{"compound": "solid Zr(BH4)4", "system": "molecular crystal, space group P-43m, 1 formula unit per primitive cell", "method": "r2SCAN+rVV10//rev-vdW-DF2", "remark": "the same calculation in rev-vdW-DF2 missed its lab check on differences between like compounds; the crystal has an imaginary mode", "static sublimation energy (no vibrations) [kJ/mol]": 53.8, "sublimation enthalpy at 298 K [kJ/mol]": 49.6}
{"compound": "dehydrated a-SiO2 surface carrying free OH groups (1.4 per nm²) alongside strained, exposed Si atoms", "system": "Zr atom (in C9H24N3Zr; bonded to 3 N, and to 3 O of the surface) of reacted Zr(NEtMe)4 (split into C9H24N3Zr (on O and Si) and C3H8N (on Si)), θ = 0.69 nm⁻²", "method": "r2SCAN ΔSCF on r2SCAN+rVV10 geometries", "remark": "its lab check passed, but had no case like this; one small patch, and a learned potential made the glass; the surface is metastable, as it has a lower form; its calibration, in a metal, may not carry over; other products may be lower; less sure for a transition metal in a compound", "core-level Zr 3d5/2 binding energy (from the vacuum level of the adsorbate-free surface, calibrated to one measured line) [eV]": 186.16}
{"compound": "hydroxylated anatase TiO2(001), OH_t density = 4.7 nm⁻² (t = terminal)", "system": "reaction O-TiCl3* + H2O → O-TiCl2(OH)* + HCl (co-reactant's ligand exchange; following O-H* + TiCl4 → O-TiCl3* + HCl; the grafted Ti is bonded to one O and one OH of the surface), periodic surface cell, 1.28 nm²", "method": "ωB97M-V//r2SCAN+rVV10", "remark": "not checked against measurements", "adsorption energy before reaction (negative if bound) [eV]": -0.99}
{"compound": "Si3N4 glass", "system": "reaction Si-N + H2 → Si-H + H-N of one molecule with one Si-N bond, one bond selected for low TS and product energies, r = 1.66 Å, CN(attacked Si) = 4 N, CN(leaving N) = 2 Si, angle at the leaving atom 113°", "method": "PBE0-D3(BJ) on r2SCAN+rVV10 geometries", "remark": "the same calculation in r2SCAN+rVV10 missed its lab check on reaction energies; a learned potential made the glass; the attacked bond doesn't fully break", "reaction energy (from the free gas and the empty glass, negative if favourable) [eV]": -0.55}